First-principles data

## α-aluminium oxide, F substitutional on O complexed with a Cl substitutional on O (F_{O}–Cl_{O}), charge -1, spin 1/2, about C1 symmetry, nucleus: Al with 1 F at 1.80 Å, 2 O at 1.87 to 1.94 Å and 1 Cl at 2.43 Å, part of the defect and with the most spin
PBEsol on HSE06 geometries results
remark: this charge is never the stable one; the isotropic part lacks core polarization
²⁷Al isotropic hyperfine coupling constant: 15.0 MHz
axial part b of the aluminum-27 hyperfine interaction (A∥ = A_iso + 2b): 43.5 MHz

## 2H-aluminium nitride, Zr substitutional on Al complexed with a C substitutional on N (Zr_{Al}–C_{N}), charge +1, spin 1/2, about C3v symmetry, nucleus: Al with 4 N at 1.89 Å, 4.26 Å from the atom with the most spin, mean of 6 alike
DD-PBE0 on HSE06 geometries results
remark: the isotropic part lacks core polarization
²⁷Al isotropic hyperfine coupling constant: 0.18 MHz
axial part b of the aluminum-27 hyperfine interaction (A∥ = A_iso + 2b): 0.54 MHz